crystal; space group; system; functional; DOS near EF (about ±0.2 eV) [states/eV per atom]; spin polarization near EF [%]; largest local magnetic moment (spin contribution) [μB]
tricobalt nitride; P6322, hexagonal; (10-10) in-plane biaxial strain of +1.6%; r2SCAN meta-GGA; 0.962; -73.88; 1.349